| formula | case | theory | remark | log10 of the net rate per site in s⁻¹, ignoring competing reactions (150 °C) | log10 of the net rate per site in s⁻¹, ignoring competing reactions (250 °C) | log10 of the net rate per site in s⁻¹, ignoring competing reactions (350 °C) | log10 of the net rate per site in s⁻¹, ignoring competing reactions (450 °C) |
|---|---|---|---|---|---|---|---|
| methylated a-SiO2 (SiOCH model) with 2.8 Si-CH3 and 1.4 OH per nm² | reaction O-H* + MoF6 → O-MoF5* + HF, 1.45 nm² slab cell, gas phase at 10 Pa | transition-state theory on r²SCAN+rVV10 | this method missed its lab check on sticking probabilities; one patch of a glass that a learned potential made; the slab may have a lower form | -3.7 | -3.1 | -2.7 | -2.4 |